First-principles data

trigonal Ir3P3I5Cl (#157) by DFT (LDA) -> mean atomic volume 23.8 Å³ per atom
cubic ZrAg3NaS4 (#215) by r2SCAN+rVV10 -> electron effective mass m* 0.34 mₑ
MgZn4Te5 (I-4) by DFT-PBEsol -> harmonic average of the effective mass of holes over crystal directions 0.221 mₑ, Voigt–Reuss–Hill shear modulus 20.46 GPa, modulus of elasticity (Hill average) 53.60 GPa, elastic tensor component C11 69.39 GPa, elastic tensor component C12 33.00 GPa
Ti2PtAl5 (Cmmm) by rev-vdW-DF2 -> electronic density of states near the Fermi level (within about 0.2 eV) 0.392 states/eV per atom
MoCo3 (Pmmn) by optPBE-vdW -> electronic density of states near the Fermi level (within about 0.2 eV) 0.903 states/eV per atom, spin polarisation near the Fermi level -7.60 %, largest on-site spin moment 0.792 μB
Ta2HfSi6 (C222) by PET-OMat-S (machine-learned potential) -> ΔHf -0.45 eV atom⁻¹
HfPtSSe3 (P3m1) by rVV10 -> B0 40 GPa
hexagonal RuTiNbC (#187) by optB88-vdW -> electronic density of states near the Fermi level (within about 0.2 eV) 0.630 states/eV per atom
tetragonal SiGeC2 (#115) by DFT-r2SCAN -> highest zone-center phonon frequency of the computed cell 807.0 cm^-1, energy relative to the composition-weighted average of SiC and GeC in their F-43m forms 7.457 meV per atom
triclinic CaBr2Cl2 (#2) by DFT-PBEsol -> ΔHf -1.46 eV atom⁻¹
tetragonal Rb2SeCl4IBr (#107), biaxially strained by -1.2% in the (110) plane by DFT-r2SCAN -> energy relative to the unstrained structure 0.731 meV per atom, mean in-plane stress σ∥ (positive = tensile) -0.315 GPa
cubic HgBe3Te4 (#215), biaxially strained by -3% in the (110) plane by GFN1-xTB (tight binding) -> mean atomic volume 22.9 Å³ per atom
trigonal Ti2Hf2C (#164), in the Hf2Ti2O lattice by DFT-r2SCAN -> average nearest-neighbor distance 2.463 Å, avg. NN distance at the C site (6 neighbors) 2.228 Å
tetragonal NbHf2C2N (#107), in the Hf2ZrC2N lattice by DFT (LDA) -> electronic density of states near the Fermi level (within about 0.2 eV) 0.306 states/eV per atom
tetragonal PdBaGe3 (#107), under uniaxial strain of -3% in the [110] direction by SevenNet-l3i5 (machine-learned potential) -> mean atomic volume 22.4 Å³ per atom
hexagonal BiIn2Ni3 (#191) by SevenNet-0 (machine-learned potential) -> elastic tensor component C44 25.83 GPa, isotropic Poisson ratio (VRH) 0.385, longitudinal acoustic velocity (polycrystalline average) 3.922 km s⁻¹, S-wave velocity of the polycrystalline material 1.694 km s⁻¹, Debye temperature from elastic constants 216.9 K
monoclinic CaPN (#11) by DFT-r2SCAN -> B0 78 GPa
rhombohedral RhLa2 (#166) by vdW-DF-C09 -> mean atomic volume 29.2 Å³ per atom
monoclinic CuNa5O4 (#12) by DFT-r2SCAN -> avg. NN distance at the Na site (4 neighbors) 2.299 Å
Ga2AlAsSeS2 (Cm) by PBE0-1/3 -> mean atomic volume 23.0 Å³ per atom
rhombohedral InCdAlO4 (#160) by rev-vdW-DF2 -> mean atomic volume 12.5 Å³ per atom
hexagonal ScSb (#194) by DFT-PBEsol -> calculated band gap Eg 0.00 eV
rhombohedral Hg4CdSeTe4 (#160), biaxially strained by +3% in the (11-20) plane by DFT-r2SCAN -> strain perpendicular to the (11-20) plane -2.606 %
monoclinic Zn2HgCd3Te6 (#8), biaxially strained by +2% in the (100) plane by HISS -> mean atomic volume 33.0 Å³ per atom
rhombohedral BiLaSr2O6 (#148) by DFT (LDA) -> calculated min. direct gap 2.699 eV
Nb2WMo (C2/m) by DFT-PBEsol -> mean atomic volume 16.4 Å³ per atom
hexagonal LuFrS2 (#194) by DFT-r2SCAN -> mean atomic volume 28.6 Å³ per atom
tetragonal Au2VTi5 (#115) by DFT-PBEsol -> electron-phonon resistivity at 300 K 31.3 μΩ-cm
hexagonal CuBaP (#194) by vdW-DF3-opt2 -> electronic density of states near the Fermi level (within about 0.2 eV) 0.163 states/eV per atom
LaIn2BiTe4 (P2/m), +3.6% biaxial strain in the (001) plane by DFT-PBEsol (remark: without LO-TO splitting) -> top zone-centre optical mode 125 cm^-1
tetragonal InScN2 (#99) by DFT-PBEsol -> mean atomic volume 11.9 Å³ per atom
Ba2AuSb (Fm-3m) by DFT-PBEsol (remark: without LO-TO splitting) -> top zone-centre optical mode 103 cm^-1